Calculated properties

We ran DFT-PBEsol on copper germanium sulfide (Cu2GeS3) in Imm2, orthorhombic and found that its density of states within about 0.4 eV of the Fermi energy is 0.138 states/eV per atom.
We ran DFT-r2SCAN on SrAg5 in F-43m, cubic and found that its density of states within about 0.4 eV of the Fermi energy is 0.411 states/eV per atom.
We ran DFT-PBEsol on Zr at the Hf position (Zr_{Hf}) in Hf2AlGe4 in P-4m2, tetragonal (1 in 8) and found that its density of states within about 0.4 eV of the Fermi energy is 0.258 states/eV per atom.
We ran SG4 on NbMoS2Se2 in Pmm2 and found that its density of states within about 0.4 eV of the Fermi energy is 0.539 states/eV per atom.